DFT results

According to r2SCAN meta-GGA, an In atom (bonded to 6 O at 2.13 to 2.45 Å) in a-In-Ga-O (cation ratio In:Ga = 3:1) (melt-quench model no. 2, without defects) (remark: such values missed their lab check, which had only other elements; a learned potential made the glass) has an indium-115 quadrupolar coupling C_Q of -108 MHz and an asymmetry parameter of the nuclear quadrupole interaction of 0.79.
At the r²SCAN with semicore states level, an In atom (bonded to 4 O at 2.02 to 2.10 Å) in amorphous InGaZnO4 of low density (4.75 g/cm³) (defect-free, quenched sample 2) (remark: such values missed their lab check, which had only other elements; a learned potential made the glass) shows an indium-115 quadrupolar coupling C_Q of -292 MHz.